{"formula": "Sc4ZrAg", "sg": "P4/mmm", "case": "(101) surface, 9.3 Å film", "xc": "DFT (r2SCAN)", "vacuum work function [eV]": 3.25}
{"formula": "La₃Zn₂Al", "sg": "P4/mmm, tetragonal", "case": "(110)-oriented surface, 10.4-Å-thick slab", "xc": "hybrid DFT (HSE06)", "electronic density of states near the Fermi level (within about 0.2 eV) [states/eV per atom]": 0.702}
{"formula": "GaAl₃N₃As", "sg": "P3m1, trigonal", "case": "(112̄0)-oriented surface, 8.2-Å-thick slab", "xc": "r²SCAN+D3(BJ)-ATM", "VBM depth below vacuum [eV]": 4.30}
{"formula": "TiNiAl₅", "sg": "P4/mmm, tetragonal", "case": "point defect Ag_Ni, site fraction 1/4", "xc": "DFT (r2SCAN)", "electronic density of states near the Fermi level (within about 0.4 eV) [states/eV per atom]": 0.459}
{"formula": "TaAu₅", "sg": "P4/mmm, tetragonal", "case": "point defect V_Au (q = 0) (site 2 of 3), 24-atom supercell", "xc": "DFT-PBEsol", "electronic density of states near the Fermi level (within about 0.4 eV) [states/eV per atom]": 0.471}
{"formula": "Cs2PuO2Cl4", "sg": "C2/m", "xc": "DFT-PBEsol", "highest spin moment of any atom [Bohr magnetons]": 1.632}
{"formula": "Mg₄La₅Al", "sg": "P4/mmm, tetragonal", "xc": "hybrid DFT (HSE06)", "electronic density of states near the Fermi level (within about 0.2 eV) [states/eV per atom]": 0.830}
{"formula": "Y4BiTe3", "sg": "Cmmm", "xc": "hybrid DFT (HSE06)", "electronic density of states near the Fermi level (within about 0.4 eV) [states/eV per atom]": 0.451}
{"formula": "NbCoB₂", "sg": "Pnma, orthorhombic", "case": "(010)-oriented surface, 6.3-Å-thick slab", "xc": "DFT-PBEsol", "vacuum work function [eV]": 4.59}
{"formula": "ordered Pd₅Se₀.₅S₀.₅", "sg": "P1̄, triclinic", "xc": "DFT-PBEsol", "K0 [GPa]": 178}
{"formula": "CaLa₅S₈", "sg": "I4̄, tetragonal", "case": "point defect Sr_La (site 1 of 2), site fraction 1/10", "xc": "DFT-PBEsol", "electronic density of states near the Fermi level (within about 0.4 eV) [states/eV per atom]": 0.461}
{"formula": "digallium pentatelluride", "sg": "C2/m, monoclinic", "case": "point defect V_Te (q = 0) (4-fold site), supercell of 35 atoms, under tellurium-rich conditions", "xc": "r²SCAN+D3(BJ)", "E_f [eV]": 1.63}